First-principles data

ordered Ti₅Ta₀.₅Nb₀.₅ [C2/m, no. 12], (001)-plane biaxial strain: +1.2%
functional: DFT (r2SCAN)
DOS within ~0.4 eV of EF: 1.471 states/eV per atom
E(ε) − E(0): 0.789 meV/atom
average in-plane stress (σxx + σyy)/2 (tensile > 0): 0.552 GPa

Al₃NiCuIrY₃ [P-62m, no. 189]
functional: SOGGA
DOS within ~0.4 eV of EF: 0.782 states/eV per atom

Mo₄AlTi₃Nb₈ [Pm-3m, no. 221]
functional: DFT-PBEsol
DOS within ~0.4 eV of EF: 1.112 states/eV per atom

In₅FeY [P4/mmm, no. 123]
functional: DFT-PBEsol
DOS within ~0.4 eV of EF: 0.472 states/eV per atom
G_Hill: 41.08 GPa
polycrystalline Young's modulus (Hill): 103.4 GPa
largest atomic spin magnetic moment: 1.809 μB
Poisson's ratio νH in the Hill approximation: 0.259
longitudinal sound velocity vl (polycrystalline): 4.019 km s⁻¹

CuFeAg₂P₂O₈ [P-4, no. 81], using the Ag₂FeCuAs₂O₈ cell parameters
functional: DFT (LDA)
DOS within ~0.4 eV of EF: 0.370 states/eV per atom
spin polarisation near the Fermi level: -34.84 %
largest atomic spin magnetic moment: 3.744 μB

W6Mo3Cr3C7N5 [P1], +0.5% biaxial strain in the (001) plane
functional: DFT (r2SCAN)
DOS within ~0.4 eV of EF: 0.329 states/eV per atom
E(ε) − E(0): 1.143 meV/atom
average in-plane stress (σxx + σyy)/2 (tensile > 0): 3.732 GPa

spinel Ti₂MgO₄, uniaxial strain ∥ [111]: +1.2%
functional: DFT (r2SCAN)
DOS within ~0.4 eV of EF: 0.593 states/eV per atom
E(ε) − E(0): 0.814 meV/atom
uniaxial tensile stress (negative in compression): 2.237 GPa

Ge₃Si₆C₅ [R3m, no. 160], at a pressure of 3 GPa
functional: revTPSS
DOS within ~0.4 eV of EF: 0.248 states/eV per atom

WMg₂N₃ [C2/c, no. 15]
functional: DFT-PBEsol
DOS within ~0.4 eV of EF: 0.142 states/eV per atom

V₂WTaSe₈ [Imm2, no. 44], moments aligned ferromagnetically
functional: r²SCAN+D3(BJ)
DOS within ~0.4 eV of EF: 0.336 states/eV per atom
spin polarisation near the Fermi level: 0.83 %
largest atomic spin magnetic moment: 1.122 μB

In₅Sb₃S [P6₃/mcm, no. 193], using the Sc₅Sb₃S cell parameters
functional: DFT (r2SCAN)
DOS within ~0.4 eV of EF: 0.353 states/eV per atom

Zr₃Sc₆SO₂ [C2/m, no. 12], [001], [010] shear strain component = +2.25%
functional: r²SCAN+SOC
DOS within ~0.4 eV of EF: 0.862 states/eV per atom